DFT results

| compound | symmetry | system | theory | remark | isotropic component of the tin-119 hyperfine tensor [MHz] | anisotropic part (A∥ − a)/2 of the ¹¹⁹Sn hyperfine interaction [MHz] |
|---|---|---|---|---|---|---|
| rutile SnO₂ | P4₂/mnm, no. 136 | magnesium on the tin site (MgSn), charge 0, spin 1, about C2v symmetry, nucleus: Sn with 6 O at 2.01 to 2.15 Å, 2.15 Å from the atom with the most spin, mean of 2 alike | HSE06 hybrid DFT | the isotropic part lacks core polarization | 72.0 | 2.81 |